Calculated properties

With DFT-r2SCAN, we obtain for S at the Σ9 (114)[1-10] symmetric tilt grain boundary in fcc Ir (most stable site, one solute atom per 1.25 nm²) a nearest Ir neighbour distance from the S solute of 2.23 Å, a Bader charge of the S solute of -0.28 e and a sulfur solute atomic volume from Voronoi analysis of 12.1 Å^3.